{"compound": "zirconium tritelluride", "space_group": "P2_1/m", "system": "geometry optimized at the r²SCAN level, axis convention b < a < c", "method": "r²SCAN + Boltzmann transport with a constant mean free path", "remark": "not checked against measurements; without dispersion, so weakly bound layers or chains may lie too far apart", "transverse orbital magnetoresistance Δρ/ρ at Bλ = 100 T nm (averaged over three axes) [%]": 2.5, "transverse orbital magnetoresistance Δρ/ρ at Bλ = 1000 T nm (averaged over three axes) [%]": 52, "orbital Δρ∥/ρ0 averaged over three axes at Bℓ = 100 T·nm [%]": 1.1, "orbital Δρ∥/ρ0 averaged over three axes at Bℓ = 1000 T·nm [%]": 13}
{"compound": "CaNiGe2", "space_group": "Cmcm", "system": "r2SCAN structure, axes c < a < b", "method": "PBEsol + Boltzmann transport with a constant mean free path", "remark": "not checked against measurements", "transverse orbital magnetoresistance Δρ/ρ at Bλ = 100 T nm (averaged over three axes) [%]": 2.2, "transverse orbital magnetoresistance Δρ/ρ at Bλ = 1000 T nm (averaged over three axes) [%]": 49, "orbital Δρ∥/ρ0 averaged over three axes at Bℓ = 100 T·nm [%]": 1.1, "orbital Δρ∥/ρ0 averaged over three axes at Bℓ = 1000 T·nm [%]": 17}
{"compound": "B2 YCd", "space_group": "Pm-3m", "system": "r2SCAN structure", "method": "LAK + Boltzmann transport with a constant mean free path", "remark": "not checked against measurements", "transverse orbital magnetoresistance Δρ/ρ at Bλ = 100 T nm (averaged over three axes) [%]": 1.3, "transverse orbital magnetoresistance Δρ/ρ at Bλ = 1000 T nm (averaged over three axes) [%]": 24, "orbital Δρ∥/ρ0 averaged over three axes at Bℓ = 100 T·nm [%]": 0.30, "orbital Δρ∥/ρ0 averaged over three axes at Bℓ = 1000 T·nm [%]": 5.9}
{"compound": "fluorite-type gold dialuminide", "system": "r2SCAN-optimized geometry", "method": "LAK + Boltzmann transport with a constant mean free path", "remark": "not checked against measurements", "transverse orbital magnetoresistance Δρ/ρ at Bλ = 100 T nm (averaged over three axes) [%]": 0.73, "transverse orbital magnetoresistance Δρ/ρ at Bλ = 1000 T nm (averaged over three axes) [%]": 21, "orbital Δρ∥/ρ0 averaged over three axes at Bℓ = 100 T·nm [%]": 0.74, "orbital Δρ∥/ρ0 averaged over three axes at Bℓ = 1000 T·nm [%]": 18}
{"compound": "Rh3Te8", "space_group": "R-3", "system": "r2SCAN-optimized geometry", "method": "r²SCAN + SOC + Boltzmann transport with a constant mean free path", "remark": "not checked against measurements; without dispersion, so weakly bound layers or chains may lie too far apart", "transverse orbital magnetoresistance Δρ/ρ at Bλ = 100 T nm (averaged over three axes) [%]": 0.51, "transverse orbital magnetoresistance Δρ/ρ at Bλ = 1000 T nm (averaged over three axes) [%]": 21, "orbital Δρ∥/ρ0 averaged over three axes at Bℓ = 100 T·nm [%]": 0.35, "orbital Δρ∥/ρ0 averaged over three axes at Bℓ = 1000 T·nm [%]": 8.0}
{"compound": "Nb2Se", "space_group": "C2/m", "system": "r2SCAN-relaxed structure, b < c < a", "method": "r²SCAN + SOC + Boltzmann transport with a constant mean free path", "remark": "not checked against measurements", "transverse orbital magnetoresistance Δρ/ρ at Bλ = 100 T nm (averaged over three axes) [%]": 3.4, "transverse orbital magnetoresistance Δρ/ρ at Bλ = 1000 T nm (averaged over three axes) [%]": 91, "orbital Δρ∥/ρ0 averaged over three axes at Bℓ = 100 T·nm [%]": 1.6, "orbital Δρ∥/ρ0 averaged over three axes at Bℓ = 1000 T·nm [%]": 41}
{"compound": "C14 MgZn2", "system": "r2SCAN-optimized geometry", "method": "r²SCAN + Boltzmann transport with a constant mean free path", "remark": "not checked against measurements", "transverse orbital magnetoresistance Δρ/ρ at Bλ = 100 T nm (averaged over three axes) [%]": 4.3, "transverse orbital magnetoresistance Δρ/ρ at Bλ = 1000 T nm (averaged over three axes) [%]": 100, "orbital Δρ∥/ρ0 averaged over three axes at Bℓ = 100 T·nm [%]": 1.7, "orbital Δρ∥/ρ0 averaged over three axes at Bℓ = 1000 T·nm [%]": 26}
{"compound": "LaCu4P3", "space_group": "P4/nmm", "system": "r2SCAN structure", "method": "PBEsol + Boltzmann transport with a constant mean free path", "remark": "not checked against measurements", "transverse orbital magnetoresistance Δρ/ρ at Bλ = 100 T nm (averaged over three axes) [%]": 4.8, "transverse orbital magnetoresistance Δρ/ρ at Bλ = 1000 T nm (averaged over three axes) [%]": 77, "orbital Δρ∥/ρ0 averaged over three axes at Bℓ = 100 T·nm [%]": 1.1, "orbital Δρ∥/ρ0 averaged over three axes at Bℓ = 1000 T·nm [%]": 12}